Computed values

Compound	System	Method	Remark	Solute segregation energy from its most stable site in bulk Mo to the most favourable segregation site (negative for exothermic segregation) [eV]
bcc-Mo Σ5 (001) twist grain boundary containing F	GB solute coverage = 1.01 atoms nm⁻²	RPBE	the same calculation in r2SCAN missed its lab check	-2.15